r²SCAN+rVV10 run on BPSG (Si28B6P4O75 model, Si:B:P = 14:3:2), reaction P-O + CH3OH → P-OCH3 + H-O of one molecule with one P-O bond, initial state with the molecule next to a single representative bond, d(P–O) = 1.59 Å, ∠P–O–Si = 129°, attacked P bonded to 4 O, leaving O to 1 P + 1 Si (remark: the glass is a bond-switching model) finished: distance between the attacked P and the leaving O = 1.58 Å, distance of the molecule's oxygen atom from the attacked phosphorus atom = 3.49 Å, distance between the attacking molecule's oxygen and the transferring hydrogen = 0.97 Å, O···H distance (leaving atom to transferred atom) = 4.15 Å